Computed values

A top Ni atom (originally bonded to 5 O) carrying 2 Cl and 2 NMe3 (the surface has 2 H on its O atoms) on clean (100) surface of NiO (simulation cell with a 1.38 nm² cross-section parallel to the surface) was studied in r2SCAN+rVV10, where its net Bader charge on the Ni atom equals 1.12 e, its summed ligand Bader charge equals -1.11 e, its outward shift of the Ni atom equals 2.43 Å, its minimum bond length of the Ni atom to the surface equals 2.05 Å and its residual coordination number of the Ni atom to the surface equals 1. The reaction O-H* + Hf(NMe2)4 → O-Hf(NMe2)3* + HNMe2 (Hf(NMe2)4 = tetrakis(dimethylamido)hafnium) at a full inhibitor layer of methanesulfonic acid (bound by MeSO3H + OH* → CH3SO3* + H2O; 3.4 per nm²) on a-SiO2 (4.1 OH/nm²) (cell footprint 1.45 nm²) was studied in ωB97M-V//r2SCAN+rVV10 (remark: not checked against measurements; one patch of a glass that a learned potential made; the slab has a lower form), where its overall energy change of reaction from isolated reactants to isolated products equals -0.72 eV. The reaction Mo(CO)6 → Mo(CO)5* + CO* at a full inhibitor layer of pivalic acid (bound by tBuCOOH → C5H9O* + O* + ½ H2; 2.6 per nm²), less one molecule per cell, on clean molybdenum (110) surface (cell footprint 1.54 nm²) was studied in rev-vdW-DF2//r2SCAN+rVV10 (remark: not checked against measurements), where its ETS relative to the separated reactants equals -2.53 eV, its increase in TS energy caused by the inhibitor, relative to the uninhibited surface, each at its best site equals 2.09 eV and its reaction energy with the products still adsorbed, referenced to the separated reactants equals -3.42 eV. The reaction BH3(g) → BH2* + H* (dissociative adsorption; BH2 goes to the Ge atom and H to the Ga atom) at the two atoms of one dimer (bare Ge and bare Ga) on clean Ge(001)-2×1 (2.56 nm² cell) was studied in transition-state theory on rev-vdW-DF2//r2SCAN+rVV10 (remark: r2SCAN+rVV10 missed its lab check on barriers), where its log10 of the rate constant in s⁻¹ from the adsorbed state at 300 °C equals 7.6, its log10 of the rate constant in s⁻¹ from the adsorbed state at 400 °C equals 8.4 and its log10 of the rate constant in s⁻¹ from the adsorbed state at 500 °C equals 9.1. Within r2SCAN+rVV10, the etch step (*Si)(*SiH)SiF2 + HF(g) + NH3(g) → (*Si)SiF3 + *SiH2 + NH3(g) (HF breaking the Si-Si chain bond, with NH3 as the proton's relay; once the site has reacted with 1 HF) on Si(110), with one H on each top Si atom (1.25 nm² cell) is found to have an outward dipole difference per cell, μ_final − μ_initial, between the surfaces after and before the step, with any gaseous product desorbed of -0.04 e Å. a single Mo adatom on monolayer h-BN was studied in rev-vdW-DF2 (remark: the same calculation in r2SCAN+rVV10 missed its lab check on metal adatoms), where its adsorption energy relative to the free atom (negative = bound) equals -0.257 eV. Within RPBE-D3//r2SCAN+rVV10, GaEt3 adsorbed on hydroxylated monoclinic HfO2(-111), with 2.3 terminal OH, 2.3 bridging OH and 2.3 H2O per nm² (molecular adsorption, coverage 0.76 nm⁻²) (remark: not checked against measurements; a bond of the surface opens) is found to have an E_slab+ads − E_slab − E_ads,free of -0.96 eV. Within transition-state theory with Eckart tunneling on r2SCAN-D4//ωB97X-D3(BJ), the gas-phase silylation Si(CH3)3(N(CH3)2) + SiH4 → CH3Si(CH3)2SiH3 + HN(CH3)2 (remark: not checked against measurements) is found to have a log10(k∞/cm³ molecule⁻¹ s⁻¹) at 100 °C of -39.7, a log10(k∞/cm³ molecule⁻¹ s⁻¹) at 200 °C of -34.2, a log10(k∞/cm³ molecule⁻¹ s⁻¹) at 300 °C of -30.6 and a log10(k∞/cm³ molecule⁻¹ s⁻¹) at 400 °C of -28.0. Within r2SCAN+rVV10, Hf0.5Zr0.5O2, o-phase, Pbca, antipolar (film constrained in plane to the (111) net of the polar phase, biaxially strained by +3%, own lowest-energy orientation, alloy modeled by one Hf16Zr16O64 SQS) (remark: not checked against measurements) is found to have a calculated E_gap of 4.3 eV. a free-standing (110) film of 8 cation layers cut from polar orthorhombic (Pca21) ZrO2 (polar axis c, with 1 × (3 O replaced by 2 N) on each face per 37 Å² cell) was studied in r2SCAN+rVV10 (remark: not checked against measurements), where its polar displacement in the middle of the film as a fraction of the bulk value, along the bulk displacement direction equals 87 %, its in-plane polar displacement of cations relative to anions at the film centre (magnitude) equals 0.250 Å and its absolute out-of-plane polar displacement of the cations with respect to the anions at mid-film equals 0.000 Å. Within unimolecular rate theory on ωB97M(2)//PBE0-D3(BJ), gaseous AlClF2 (10 Pa in 100 Pa of N2) (remark: the same calculation in ωB97M-V missed its lab check on main-group rates) is found to have an upper bound on the total one-step unimolecular decomposition rate constant, as log10(k/s⁻¹), at 100 °C of -52.5, an upper bound on the total one-step unimolecular decomposition rate constant, as log10(k/s⁻¹), at 200 °C of -38.7, an upper bound on the total one-step unimolecular decomposition rate constant, as log10(k/s⁻¹), at 300 °C of -29.8 and an upper bound on the total one-step unimolecular decomposition rate constant, as log10(k/s⁻¹), at 400 °C of -23.6. A Zn atom (bonded to 4 O at 1.92 to 2.17 Å) in amorphous InGaZnO4 (cooled at 270 K/ps) (defect-free, quenched sample 1) was studied in r2SCAN (remark: such values missed their lab check; a learned potential made the glass), where its ⁶⁷Zn quadrupolar coupling constant C_Q equals 28.3 MHz and its EFG asymmetry parameter η equals 0.49. The reaction Ru(tmm)(CO)3 → Ru(tmm)(CO)2* + CO* (Ru(tmm)(CO)3 = tricarbonyl(trimethylenemethane)ruthenium) at a full inhibitor layer of ethanol (bound by EtOH → C2H5O* + ½ H2; 4.2 per nm²), less one molecule per cell, on clean platinum (111) surface (cell footprint 1.67 nm²) was studied in r2SCAN+rVV10, where its net Bader charge of the reacting Ru atom at the TS equals 0.70 e and its net Bader charge of the reacting C atom at the TS equals 0.78 e. Within harmonic transition-state theory on r2SCAN+rVV10//rev-vdW-DF2, the reaction CH2NH2* → CH2NH* + H* on Si-terminated MnP-type RhSi(011) (axes b < a < c) (remark: the same calculation in rev-vdW-DF2 missed its lab check on barriers) is found to have a log10 of the forward rate constant in s⁻¹ at 200 °C of 3.7, a log10 of the forward rate constant in s⁻¹ at 300 °C of 5.3, a log10 of the forward rate constant in s⁻¹ at 400 °C of 6.4 and a log10 of the reverse rate coefficient in s⁻¹ per surface site at 300 °C, for unit coverages of the reacting species of 6.1. a free-standing (100) film of 6 cation layers cut from β (C2/m) Ga2O3 (indexed on a 12.2 × 3.0 × 5.8 Å cell, at -2% biaxial strain, bare) was studied in r2SCAN+rVV10 (remark: not checked against measurements), where its interlayer spacing between cation layers 1 and 2 (numbered from the surface, averaged over both faces) equals 3.010 Å, its interlayer spacing between cation layers 2 and 3 (numbered from the surface, averaged over both faces) equals 3.050 Å and its interlayer spacing between cation layers 3 and 4 (numbered from the surface, averaged over both faces) equals 3.013 Å. Within r2SCAN, an O vacancy in amorphous In-Ga-Zn oxide (In:Ga:Zn = 3:2:1) (174-atom sample no. 7) (remark: a learned potential made the glass; not checked against measurements; the RPA puts such levels lower in energy) is found to have an energy separation EC − ET for the +2/0 transition between the lowest-energy sites of the two charge states of -0.32 eV.